Calculated properties

With SCAN, we obtain for Se substituting for Br in vacancy-ordered double perovskite Cs2SnBr6 [Fm-3m] (16.7% Se) a M_tot per cell of 1 μ_B and a maximum spin magnetic moment on a single atom of 0.512 μ_B.
Calculations on nitrogen-site carbon (CN) (next to 1 In, 4 Sc and 1 Y) in Y2Sc2InN5 [No. 139] (doped with 10% carbon) with PBEsol (remark: doubtful: the moment doesn't fit the electron count, so bands are partly filled on this k-mesh) yield a M_tot per cell of 0.664 μ_B and a maximum spin magnetic moment on a single atom of 0.139 μ_B.
Calculations on gallium-site zinc (ZnGa) (site 2 of 2) in defect chalcopyrite manganese gallium sulfide (doped with 25% zinc) with PBEsol+U yield a M_tot per cell of 9 μ_B and a maximum spin magnetic moment on a single atom of 4.110 μ_B.
With RPBE, we obtain for N substituting for C (site 3 of 6) in TiSiC2 [P3m1] (4.17% N) (remark: doubtful) a M_tot per cell of 0.121 μ_B and a maximum spin magnetic moment on a single atom of 0.014 μ_B.
Calculations on indium-site germanium (GeIn) (next to 1 Ga and 3 S) in ordered In0.75Ga0.25Se0.5S0.5 [No. 156] (doped with 16.7% germanium) with r²SCAN+D3(BJ) (remark: doubtful) yield a M_tot per cell of 0.312 μ_B and a maximum spin magnetic moment on a single atom of 0.072 μ_B.
Calculations on sodium-site lead (PbNa) in NaScO2 [No. 166] (1-in-7 doping, with +4.5% equibiaxial strain parallel to (0001)) with PBE yield a M_tot per cell of 1 μ_B and a maximum spin magnetic moment on a single atom of 0.096 μ_B.
With WC, we obtain for germanium-site antimony (SbGe) in SiGeN2O [No. 4] (substitution level 1/6) a M_tot per cell of 1 μ_B and a maximum spin magnetic moment on a single atom of 0.179 μ_B.
With PBE+D3(BJ), we obtain for sulfur-site antimony (SbS) (site 5 of 6) in ordered W0.5Mo0.5S1.5Se0.5 [No. 8] (doped with 16.7% antimony) (remark: doubtful) a M_tot per cell of 0.147 μ_B and a maximum spin magnetic moment on a single atom of 0.050 μ_B.
Calculations on a neutral fluorine interstitial defect (F_i) in CuAu-ordered In0.5Ga0.5Sb [No. 115] (32-site supercell) with PBE (remark: doubtful) yield a M_tot per cell of 0.000 μ_B and a maximum spin magnetic moment on a single atom of 0.000 μ_B.
With optB88-vdW, we obtain for selenium-site iodine (ISe) in ruthenium diselenide [No. 58] (doped with 6.25% iodine) (remark: doubtful: the moment doesn't fit the electron count, so bands are partly filled on this k-mesh) a M_tot per cell of 0.708 μ_B and a maximum spin magnetic moment on a single atom of 0.158 μ_B.
With r²SCAN, we obtain for N substituting for O (site 3 of 3) in Hf2Zr3O10 [I4/mmm] (10% N) a M_tot per cell of 1 μ_B and a maximum spin magnetic moment on a single atom of 0.467 μ_B.
With PBEsol, we obtain for antimony-site germanium (GeSb) in rosiaite-type calcium metaantimonate (substitution level 1/16) a M_tot per cell of 1.001 μ_B and a maximum spin magnetic moment on a single atom of 0.111 μ_B.
Calculations on bromine-site oxygen (OBr) in ordered CdCl1.5Br0.5 [No. 156] (substitution level 1/4) with PBEsol+D3(BJ) yield a M_tot per cell of 1 μ_B and a maximum spin magnetic moment on a single atom of 0.848 μ_B.
With PBEsol, we obtain for Al substituting for Sn in a sheet of SnSb2Te4 (under +1% of biaxial strain in its plane, 1 in 4) (remark: doubtful: the moment doesn't fit the electron count, so bands are partly filled on this k-mesh) a M_tot per cell of 0.778 μ_B and a maximum spin magnetic moment on a single atom of 0.088 μ_B.
Calculations on cobalt-site aluminum (AlCo) (4-fold site) in tricobalt tetraoxide [No. 227] (substitution level 1/12) with PBE (remark: doubtful: the moment doesn't fit the electron count, so bands are partly filled on this k-mesh) yield a M_tot per cell of 2.128 μ_B and a maximum spin magnetic moment on a single atom of 2.229 μ_B.
With PBEsol+U, we obtain for a neutral vanadium antisite on the indium site in wolframite-type indium orthovanadate [No. 13] (24-site supercell) a M_tot per cell of 2 μ_B and a maximum spin magnetic moment on a single atom of 1.061 μ_B.